{"formula": "RuNi5", "sg": "No. 59", "xc": "PBEsol+DMFT", "largest persistent d-electron local moment in the paramagnet [μ_B]": 0.420, "largest instantaneous d-shell magnetic moment [μ_B]": 1.588, "quasiparticle mass enhancement": 1.781}
{"formula": "CuAl2Se4(101)", "sg": "No. 121", "case": "14.3 Å film", "xc": "PBEsol+DMFT", "largest persistent d-electron local moment in the paramagnet [μ_B]": 0.032, "largest instantaneous d-shell magnetic moment [μ_B]": 0.334, "quasiparticle mass enhancement": 1.002}
{"formula": "Hf2Zr3NbN6", "sg": "P4mm", "xc": "PBEsol+DMFT", "largest persistent d-electron local moment in the paramagnet [μ_B]": 0.120, "largest instantaneous d-shell magnetic moment [μ_B]": 1.613}
{"formula": "V2CrB6", "sg": "No. 191", "case": "Ta on the vanadium site, 1 in 12", "xc": "PBEsol+DMFT", "largest persistent d-electron local moment in the paramagnet [μ_B]": 0.872, "largest instantaneous d-shell magnetic moment [μ_B]": 2.079}
{"formula": "CoPt", "case": "(10-10) slab, about 9 Å thick", "xc": "PBEsol+DMFT", "largest persistent d-electron local moment in the paramagnet [μ_B]": 1.583, "largest instantaneous d-shell magnetic moment [μ_B]": 1.893, "quasiparticle mass enhancement": 3.138}
{"formula": "β-wolfram", "case": "Ti substitutional (14-fold site), 12.5% Ti", "xc": "PBEsol+DMFT", "largest persistent d-electron local moment in the paramagnet [μ_B]": 0.096, "largest instantaneous d-shell magnetic moment [μ_B]": 1.576}
{"formula": "RuCoNi", "sg": "No. 107", "xc": "PBEsol+DMFT", "largest persistent d-electron local moment in the paramagnet [μ_B]": 0.619, "largest instantaneous d-shell magnetic moment [μ_B]": 1.596, "quasiparticle mass enhancement": 1.785}
{"formula": "Co2HfSi2", "sg": "No. 139", "case": "Fe on the Si site, 1 in 10", "xc": "PBEsol+DMFT", "largest persistent d-electron local moment in the paramagnet [μ_B]": 0.561, "largest instantaneous d-shell magnetic moment [μ_B]": 1.853}